DFT results

compound, system, functional, remark, result
dissociation of adsorbed SiCl4 into SiCl3* and Cl* on Si-terminated CoSi2(111) bearing 1.8 PF3 per nm², supercell area of 1.12 nm², r²SCAN+rVV10//rev-vdW-DF2, the same calculation in rev-vdW-DF2 missed its lab check on clean surfaces' barriers, "activation energy (Ea) relative to the adsorbed reactant state 1.36 eV; ETS − E(gas-phase reactant) 0.86 eV; ETS(covered) − ETS(clean), both relative to the gas phase 0.21 eV"
a shorted capacitor of polar (Pca21) Hf0.5Zr0.5O2 (001) between W(110) electrodes, "8 cation planes thick, ordered alloy, bcc W strained to fit the film, abrupt single-domain model, polarization counted from cubic fluorite, with Mo in place of all the outermost cations and 1 O added for each outermost cation at its top interface, polarized away from the top interface", r²SCAN+rVV10, not checked against measurements; sensitive to spin, out-of-plane electric field in the film (negative when opposite to the polarization) -0.9 MV/cm